crystal; space group; system; functional; result
SbAlB₂P₄; Pm; -; GAM; average DOS within approximately ±0.2 eV of the Fermi level 0.154 states/eV per atom
LuTaAs2; P63/mmc; -; hybrid DFT (HSE06); "average DOS within approximately ±0.2 eV of the Fermi level 0.053 states/eV per atom; VRH shear modulus G 74.48 GPa; E_VRH 186.8 GPa; elastic constant C11 208.5 GPa; elastic constant C12 85.13 GPa; elastic constant C13 85.04 GPa"
In₂Te; R3̄m; pressure: 8 GPa; DFT-PBEsol; average DOS within approximately ±0.2 eV of the Fermi level 0.330 states/eV per atom
ThSiSe; I4/mmm; +1.5% shear strain between [110] and [001]; HSE12s; "average DOS within approximately ±0.2 eV of the Fermi level 0.083 states/eV per atom; strain-induced change in total energy 1.051 meV per atom; tangential stress 0.961 GPa"
LaY2Sn; P4/mmm; -; DFT-PBEsol; "average DOS within approximately ±0.2 eV of the Fermi level 1.198 states/eV per atom; isotropically averaged Drude plasma energy 3.799 eV; intraband plasma energy for polarisation parallel to the basal plane 4.265 eV; ħω_p,c 2.629 eV; direction-averaged ρλ 13.38 10⁻¹⁶ Ω m²; bulk resistivity × MFP, basal plane 11.17 10⁻¹⁶ Ω m²"
SnSi₂; I4₁/amd; in the GeSi₂ lattice; DFT (r2SCAN); average DOS within approximately ±0.2 eV of the Fermi level 0.024 states/eV per atom
Al2C3; C2/m; -; MGGAC; average DOS within approximately ±0.2 eV of the Fermi level 0.201 states/eV per atom
V₂Rh₃; Immm; pressure: 4 GPa; DFT (r2SCAN); average DOS within approximately ±0.2 eV of the Fermi level 0.953 states/eV per atom
V₈Pd; I4/mmm; pressure: 3 GPa; r2SCAN+SOC; average DOS within approximately ±0.2 eV of the Fermi level 0.988 states/eV per atom
NiAs-type titanium arsenide; -; -; DFT-PBEsol; "average DOS within approximately ±0.2 eV of the Fermi level 0.793 states/eV per atom; mean Fermi velocity ⟨vF⟩ 3.039 10⁵ m/s; isotropically averaged Drude plasma energy 3.433 eV; intraband plasma energy for polarisation parallel to the basal plane 2.984 eV; ħω_p,c 4.189 eV; direction-averaged ρλ 13.16 10⁻¹⁶ Ω m²"
BaCuGaSi₂; I4̄m2; -; hybrid DFT (HSE06); average DOS within approximately ±0.2 eV of the Fermi level 0.168 states/eV per atom
Mo₂WB₆; R3̄m; -; DFT-PBEsol; average DOS within approximately ±0.2 eV of the Fermi level 0.356 states/eV per atom
Na₂CuAsTe₄; I4̄2m; -; DFT (r2SCAN); average DOS within approximately ±0.2 eV of the Fermi level 0.492 states/eV per atom
Hg₂B; P3̄m1; -; PBEsol+D3; average DOS within approximately ±0.2 eV of the Fermi level 0.361 states/eV per atom
Ta₂W₂CN₃; Pmm2; -; hybrid DFT (HSE06); average DOS within approximately ±0.2 eV of the Fermi level 0.276 states/eV per atom
ZrSnSe₃Te; P3m1; -; HISS; average DOS within approximately ±0.2 eV of the Fermi level 0.085 states/eV per atom